Calculated properties

| crystal | symmetry | case | functional | minimum Sn–Zn interatomic distance in charge state 0 [Å] | off-center displacement of Sn (charge state 0) [Å] | minimum Sn–Zn interatomic distance in charge state -1 [Å] | off-center displacement of Sn (charge state -1) [Å] | minimum Sn–Zn interatomic distance in charge state -2 [Å] | off-center displacement of Sn (charge state -2) [Å] |
|---|---|---|---|---|---|---|---|---|---|
| zinc-blende ZnSe | F$\bar{4}$3m | $\mathrm{Sn_{Se}}$ defect | HSE | 2.53 | 0.06 | 2.47 | 0.06 | 2.45 | 0.05 |